Calculations on gamma-Ta₅Si₃ with revTPSS yield a density of states N(E) averaged over approximately EF ± 0.4 eV of 0.610 states/eV per atom. Calculations on a neutral O vacancy (V_O) in rutile IrO₂ (24-atom host supercell) with GGA-PBE yield a density of states N(E) averaged over approximately EF ± 0.4 eV of 0.503 states/eV per atom.